Computed values

Formula  Symmetry  Case  Method  Remark  Result
V2TaSn  Cmcm, no. 63  -  rev-vdW-DF2  -  density of states within about 0.2 eV of the Fermi energy 0.859 states/eV per atom
LaPd4Au  Cmmm, no. 65  -  DFT-HSE06  -  lowest ω_opt(Γ) (< 0 if imaginary) -45.93 1/cm
CsOsF6 (cesium hexafluoroosmate(V))  R-3m, no. 166  -  DFT-r2SCAN  without LO-TO splitting  highest-frequency Γ mode without LO–TO splitting 677 1/cm
Al4NPAs2  Amm2, no. 38  keeping the Ga4NPAs2 lattice  DFT-HSE06  -  calculated energy gap 0.00 eV
CaCu2SiS4  I-42m, no. 121  -  DFT-PBEsol  without LO-TO splitting  highest-frequency Γ mode without LO–TO splitting 511 1/cm
K5AuBr4  C2/m  on the lattice of K5AuCl4  DFT-PBEsol  -  static ε_r 4.8
MgCd2Te3  Cmc21  -  DFT-HSE06  -  volume per atom 34.8 Å³/atom
Nd6IrO12  R-3, no. 148  -  DFT-PBEsol  doubtful  crystal density 7.826 g/cc; ⟨d_NN⟩ 2.147 angstrom; lattice parameter along the a axis 9.913 angstrom; cell length c 9.347 angstrom; average of the 7 shortest interatomic distances from the Nd site 2.352 angstrom